{"compound": "bare anatase-phase TiO2 (101) substrate", "system": "surface Ti atom (bonded to 5 O, and to N of the adsorbate; 0.7 Å below the adsorbate-free surface's top heavy atom; one of 2 alike) beside intact adsorbed SiH(NMe2)3, adsorption density 0.86 nm⁻²", "method": "r2SCAN+rVV10", "remark": "at best metastable, as a reacted form is lower", "shortest Ti–O bond [angstrom]": 1.84, "longest Ti–O bond [angstrom]": 2.06, "bond length between surface Ti and adsorbate N [angstrom]": 2.39}